Computed values

Task: estimate the PBEsol result for FeCoPtNi in Pmmm (-1.6% uniaxial strain along [001]).
Answer: maximum distance from Co to its first-shell neighbors 2.564 Å

Q: What does PBEsol give for PdCo in Cmmm (uniaxial strain ε = -2% along [001])?
A: The maximum distance from Co to its first-shell neighbors is 2.736 Å and the average strain perpendicular to the loading direction is 0.829 %.

Q: What does PBE give for CoB in Pnma (-2.4% uniaxial strain along [010])?
A: The maximum distance from Co to its first-shell neighbors is 2.134 Å and the average strain perpendicular to the loading direction is 0.851 %.

Q: What does PBE give for Ti2CoNiGe2 in Pmn21 (+2.4% biaxial strain in the (001) plane)?
A: The maximum distance from Co to its first-shell neighbors is 2.429 Å and the lattice strain perpendicular to the (001) planes is -2.001 %.

Task: estimate the PBEsol result for CoFe in Amm2 (+1.2% biaxial strain in the (100) plane).
Answer: maximum distance from Co to its first-shell neighbors 2.465 Å and lattice strain perpendicular to the (100) planes -0.894 %